barium silver indium oxide (Ba₂AgInO₄) (#127), temperature: 600, bands: hse06, carriers: holes, doping: 19 | r2SCAN's bands fitted to HSE06's (with spin-orbit coupling) | HSE06+SOC band gap of the bands used 2.56 eV
AgCuGa₂Te₂S₂ (#5) | r2SCAN+rVV10 | atomic volume 23.8 Å3/atom
ZrTi₂ intermetallic (#191), (101̄1) face | r²SCAN | workfunction 3.75 eV
Sr₂MnSbO₆ (#87) | HSE (remark: with a line 81% as strong at 304 cm⁻¹) | HSE06 frequency of the most intense IR mode 640 cm⁻¹
barium yttrium indium oxide (BaYInO₄) (#29), (010) face | r²SCAN | surface formation energy 0.71 J/m2
La₄NCl₅ (#12) | vdW-DF3-opt2 | mass per unit volume 4.76 g/cm3 | decomposition energy (negative if stable) 29 meV atom⁻¹ | electronic density of states at the Fermi level N(E_F) 0.09 per eV per atom
Zr₃Cu₄Ga₄ intermetallic (#71) | r²SCAN | formation energy per atom -0.48 eV/atom
melilite-type Na₂LiBe₂F₇ | r2SCAN+rVV10 | net magnetization 0.00 μ_B/atom
AsN9 (P21/c) | r²SCAN | net magnetization 0.00 μ_B/atom
nickel indium arsenide (Ni₇InAs₂) (#139) | r²SCAN | bulk modulus K 171 GPa
antiperovskite Nd₃PbN (#221) | r²SCAN (remark: 4f moments left out) | net magnetization 0.00 μ_B/atom
Cd2Si2AsP3 (C2), (101) surface | r2SCAN+rVV10 | surface formation energy 0.92 J/m2